DFT results

When orthorhombic ordered Hf0.5Ti0.5Si [Pmn2_1] (-2.25% (001) biaxial strain, out-of-plane dimension fixed) is calculated with GGA-PBE, the average DOS within approximately ±0.2 eV of the Fermi level is 0.279 states/eV per atom, the strain energy per atom is 19.69 meV per atom and the avg. in-plane stress (+ = tension) is -9.001 GPa.
We ran GGA-PBEsol on tetragonal SrRuO3 (SRO) [I4/mcm] (ε_biax = -2% in the (001) plane) and found that its average DOS within approximately ±0.2 eV of the Fermi level is 0.551 states/eV per atom, its spin polarization P close to the Fermi level is -12.61 %, its largest local magnetic moment (spin contribution) is 0.812 μB, its strain energy per atom is 9.778 meV per atom and its avg. in-plane stress (+ = tension) is -6.235 GPa. Measurements on unstrained SrRuO3 (perovskite, Pnma) find an ordered moment of 1.4 μB (for Ru, neutron diffraction).
When alpha-tin [Fd-3m] is calculated with revPBE+D3(BJ) (remark: doubtful), the average DOS within approximately ±0.2 eV of the Fermi level is 0.049 states/eV per atom.
When rhombohedral Ni3Tl2S2 [R-3m] is calculated with GGA-PBEsol, the average DOS within approximately ±0.2 eV of the Fermi level is 0.617 states/eV per atom.
When orthorhombic BiAs3Se2Te4 [Imm2] (fixed BiSb3Se2Te4 cell) is calculated with BLYP, the average DOS within approximately ±0.2 eV of the Fermi level is 0.513 states/eV per atom.
When WMo [R-3m] (at 6 GPa) is calculated with GGA-PBEsol (remark: doubtful: the k-mesh, or the interpolation on it, may be too coarse), the average DOS within approximately ±0.2 eV of the Fermi level is 0.769 states/eV per atom and the ⟨vF⟩ is 6.855 10⁵ m/s.
When WPCl [P-6m2] is calculated with LDA, the average DOS within approximately ±0.2 eV of the Fermi level is 0.654 states/eV per atom.
We ran PBEsol+D3(BJ) on monoclinic AgInCuSn [Pm] (1 GPa) and found that its average DOS within approximately ±0.2 eV of the Fermi level is 0.358 states/eV per atom.
When Ir2PtPdSi4 [Pm] (-1.6% biaxial strain in the (001) plane) is calculated with optB86b-vdW, the average DOS within approximately ±0.2 eV of the Fermi level is 0.177 states/eV per atom.
We ran GGA-PBEsol on Ta2VRu3Si3 [Amm2] (on the lattice of Zr2VRu3Si3) and found that its average DOS within approximately ±0.2 eV of the Fermi level is 0.876 states/eV per atom, its spin polarization P close to the Fermi level is 12.16 % and its largest local magnetic moment (spin contribution) is 0.877 μB.
We ran vdW-DF-cx on monoclinic ordered Hf0.25Ti0.75Si0.5Ge0.5 [Pm] and found that its average DOS within approximately ±0.2 eV of the Fermi level is 0.287 states/eV per atom.
When orthorhombic W2IrPt [Pmm2] is calculated with GGA-PBEsol, the average DOS within approximately ±0.2 eV of the Fermi level is 0.472 states/eV per atom, the ⟨vF⟩ is 5.555 10⁵ m/s, the G_Hill is 196.7 GPa, the isotropic Young's modulus in the Voigt–Reuss–Hill (VRH) scheme is 496.9 GPa, the Poisson's ratio from the Hill-averaged bulk and shear moduli is 0.263 and the longitudinal wave velocity of the polycrystalline aggregate is 5.388 km/s.
When cubic lanthanum cobalt oxide is calculated with GGA-PBE, the average DOS within approximately ±0.2 eV of the Fermi level is 0.846 states/eV per atom and the spin polarization P close to the Fermi level is -79.59 %.
When orthorhombic PdNi5Sn2 [Pmm2] is calculated with GGA-PBE, the average DOS within approximately ±0.2 eV of the Fermi level is 0.654 states/eV per atom.
We ran r²SCAN+D3(BJ)-ATM on Cu3Ag3Sn2 [P4mm] (-3% biaxial strain in the (001) plane) and found that its average DOS within approximately ±0.2 eV of the Fermi level is 0.258 states/eV per atom.
When BaSrRu2O6 [P4/mmm] is calculated with r²SCAN+rVV10, the average DOS within approximately ±0.2 eV of the Fermi level is 0.248 states/eV per atom and the spin polarization P close to the Fermi level is -61.43 %.
When monoclinic CoPt2Ni3 [Cm] (ε_biax = +1.6% in the (100) plane) is calculated with GGA-PBEsol, the average DOS within approximately ±0.2 eV of the Fermi level is 1.326 states/eV per atom, the spin polarization P close to the Fermi level is -68.05 %, the largest local magnetic moment (spin contribution) is 1.877 μB, the strain energy per atom is 5.662 meV per atom and the avg. in-plane stress (+ = tension) is 4.349 GPa.
When hexagonal LiCd7 [P-6m2] is calculated with GGA-PBE, the average DOS within approximately ±0.2 eV of the Fermi level is 0.281 states/eV per atom.
When tetragonal ordered Hf0.25Zr0.75N [P4/mmm] is calculated with optB88-vdW, the average DOS within approximately ±0.2 eV of the Fermi level is 0.313 states/eV per atom.
We ran LDA on hexagonal ordered NiP0.5As0.5 [P-6m2] (ε_biax = +2% in the (0001) plane) and found that its average DOS within approximately ±0.2 eV of the Fermi level is 0.550 states/eV per atom, its strain energy per atom is 9.140 meV per atom and its avg. in-plane stress (+ = tension) is 5.364 GPa.
We ran revPBE on CuPdNiGa [F-43m] and found that its average DOS within approximately ±0.2 eV of the Fermi level is 0.543 states/eV per atom and its ⟨vF⟩ is 5.525 10⁵ m/s.
When tetragonal Cu2SiO4 [I-42m] is calculated with PBE+U, the average DOS within approximately ±0.2 eV of the Fermi level is 0.401 states/eV per atom.
We ran GGA-PBE on B1 zirconium mononitride (ε_biax = +2% in the (001) plane) and found that its average DOS within approximately ±0.2 eV of the Fermi level is 0.351 states/eV per atom, its ⟨vF⟩ is 9.622 10⁵ m/s, its strain energy per atom is 16.55 meV per atom and its avg. in-plane stress (+ = tension) is 10.49 GPa.
We ran r²SCAN+rVV10 on InGaSb2 [P3m1] (remark: doubtful) and found that its average DOS within approximately ±0.2 eV of the Fermi level is 0.013 states/eV per atom.